Simulation summary

formula & symmetry & method & cell volume per atom [Å^3/atom] \\
\hline
LiScCu4 & F-43m & BEEF-vdW & 14.6 \\
TaAsSe & Pbcm & TM & 18.9 \\
Rb2VI3F & Immm & HSEsol & 32.8 \\
ReMoS3Te & P3m1 & HSE06+D3(BJ) & 17.7 \\
Li2BeZnSb2 & P-4m2 & SOGGA & 19.1 \\
Ti2VC3 & Immm & r²SCAN+SOC & 9.7 \\
ordered GaP0.4As0.6 & I-4m2 & WC & 22.0 \\
MnReGa2Si2 & Imma & PET-OMat-S (machine-learned potential) & 13.3 \\